DFT results

| crystal | space group | method | remark | net magnetization [μB/atom] |
|---|---|---|---|---|
| RbFe(SeO4)2 | P321 | r²SCAN+U | the magnetic order is undecided | 0.42 |
| RbCu3S3 | Pm-3n | DFT (r2SCAN) | - | 0.00 |
| Na2CdSe2 | Ibam | hybrid DFT (HSE06) | - | 0.00 |
| La2Pt2InH5 | P4/mbm | DFT (r2SCAN) | - | 0.00 |
| ZrCo2B | R-3m | DFT-PBE | - | 0.00 |
| hexagonal BaI2 | - | r²SCAN+rVV10 | - | 0.00 |
| cubic SrHfO3 | Pm-3m | DFT-PBE | - | 0.00 |
| Pd3Zn2Al | P4/mmm | DFT (r2SCAN) | - | 0.00 |
| LiBaInSb2 | I-4m2 | DFT (r2SCAN) | - | 0.00 |
| PaF5 | P4/n | r²SCAN+rVV10 | - | 0.00 |
| Mg3SnI4 | P2_1/m | r²SCAN+rVV10 | - | 0.00 |
| VFeNi6 | Fm-3m | r²SCAN+rVV10 | - | 0.70 |
| NiCrO3 | R3c | r²SCAN+U | - | 0.80 |
| V2MoO8 | P1 | r²SCAN+rVV10 | - | 0.00 |
| NdCoGe | P4/nmm | DFT (r2SCAN) | 4f moments left out | 0.00 |
| Ge3Mo4Se11 | P3 | r²SCAN+D4 | - | 0.00 |
| ordered Na0.5Li0.5BaF3 | P4/mbm | DFT (r2SCAN) | - | 0.00 |
| RbNi(CN)2Br | I4/mmm | DFT (r2SCAN) | - | 0.00 |
| CsBi2F7 | C2/c | DFT (r2SCAN) | - | 0.00 |
| EuYIF4 | P4/nmm | DFT (r2SCAN) | the magnetic order is undecided | 1.00 |
| Li2MgBeH6 | P-1 | DFT (r2SCAN) | - | 0.00 |
| CaCdCl2F2 | P4mm | DFT (r2SCAN) | - | 0.00 |
| Be2NCl | I-42d | DFT (r2SCAN) | - | 0.00 |
| SmCuS2 | P21/c | r²SCAN+rVV10 | 4f moments left out | 0.00 |
| LiCuF6 | R-3 | DFT (r2SCAN) | - | 0.00 |
| Th3O4F4 | Cmmm | PBE0 | - | 0.00 |
| Cs4I3F | I-4m2 | r²SCAN+rVV10 | - | 0.00 |
| YCrO3 | Pnma | DFT (r2SCAN) | - | 0.00 |
| TlGa2ClF6 | Cm | DFT (r2SCAN) | - | 0.00 |
| Sr3Bi2Fe2O9 | Imm2 | r²SCAN+U | - | 0.00 |
| fluorite-type NbH2 | Fm-3m | DFT (r2SCAN) | - | 0.00 |
| AgSbBr4 | I-4m2 | r²SCAN+rVV10 | - | 0.00 |